Computed values

At the PBEsol+D3 level, ordered KI$_{0.25}$Cl$_{1.75}$ (P1) (remark: doubtful) shows a CBM effective mass of 1.00 m₀.

According to AM05, In$_{3}$NbO$_{4}$ (Imm2) has a CBM effective mass of 0.65 m₀.

According to rMS-RPBEl, CsInSe (C2/m) has a CBM effective mass of 0.54 m₀.

At the GGA-PBEsol level, Pb$_{5}$Te$_{3}$SSe (Cm) (remark: doubtful) shows a CBM effective mass of 0.12 m₀.

At the HSE level, AgBiSe (Pnma) (remark: doubtful: the gap is so narrow that the bands may be inverted) shows a CBM effective mass of 0.05 m₀.

At the GGA-PBEsol level, NaLi$_{2}$Sb (R3m) shows a CBM effective mass of 0.14 m₀.

According to DFT-LDA, MnZn$_{3}$Se$_{4}$ (P-43m) has a CBM effective mass of 1.20 m₀.

According to r²SCAN, CdAgCl$_{3}$ (P-31m) has a CBM effective mass of 0.35 m₀.

At the DFT-LDA level, TeAsF (P3m1) (remark: doubtful) shows a CBM effective mass of 0.10 m₀.

According to SG4, Ba2LaAsO6 (C2/m) (remark: doubtful) has a CBM effective mass of 0.58 m₀.

At the OFR2 level, ordered AlP$_{0.75}$As$_{0.25}$ (P-4m2) shows a CBM effective mass of 0.32 m₀.

At the SOGGA11 level, Na$_{2}$YBiSe$_{4}$ (P2/m) shows a CBM effective mass of 0.32 m₀.

At the DFT-LDA level, BaSrW$_{2}$O$_{8}$ (I-4) shows a CBM effective mass of 1.77 m₀.

According to TM, Sr2SiGeN4 (I-4) (remark: doubtful) has a CBM effective mass of 0.49 m₀.

According to GGA-PBEsol, KHfO$_{3}$ (C2/m) (remark: doubtful) has a CBM effective mass of 2.32 m₀.

According to MGGAC, Pb4S2SeTe (Cm) has a CBM effective mass of 0.47 m₀.

According to HSEsol, Nb$_{4}$Ir$_{4}$Ga$_{2}$BiSb (I-4) has a CBM effective mass of 0.27 m₀.

According to mTASK, GaAl6As7 (I-4m2) (remark: doubtful) has a CBM effective mass of 0.32 m₀.

According to HSE12s, BiNaF₄ (I4₁/amd, No. 141) has a CBM effective mass of 1.06 m₀.

According to r2SCAN+D3(BJ), Y2ScInN4 (P4/mmm) has a CBM effective mass of 0.08 m₀.

According to r²SCAN, CsN$_{3}$ (R-3m) has a CBM effective mass of 0.82 m₀.

At the GGA-PBEsol level, BaZrAs2O8 (P-3) shows a CBM effective mass of 0.60 m₀.

At the r²SCAN level, Al$_{4}$Ga$_{2}$SbAs$_{5}$ (R3) shows a CBM effective mass of 0.11 m₀.

At the r²SCAN level, ordered BaSe$_{0.8}$Te$_{0.2}$ (Immm) (remark: doubtful) shows a CBM effective mass of 0.42 m₀.

According to r²SCAN, YAl$_{2}$GaN$_{4}$ (Pmm2) has a CBM effective mass of 0.57 m₀.

At the GGA-PBEsol level, MgAs$_{2}$O$_{6}$ (P-31m) shows a CBM effective mass of 0.35 m₀.

According to WC, NbRhSi (F-43m) has a CBM effective mass of 0.17 m₀.

According to r²SCAN, Sr2HgO3 (R-3m) (remark: doubtful: two programs disagree under PBEsol) has a CBM effective mass of 0.71 m₀.

At the mTASK level, HfGeO$_{4}$ (I4$_{1}$/amd) shows a CBM effective mass of 0.52 m₀.

At the GGA-PBEsol level, AsInO$_{3}$ (Pna2$_{1}$) shows a CBM effective mass of 1.07 m₀.

According to WC, Be$_{3}$ZnS$_{2}$Se$_{2}$ (R3m) has a CBM effective mass of 0.38 m₀.

According to LAK, K$_{4}$CdAs$_{2}$ (R-3m) (at 4 GPa) has a CBM effective mass of 0.28 m₀.